DFT (r2SCAN) predicts that MgCdZnSe₂S (P1, No. 1) has a volume of 24.7 Å³/atom.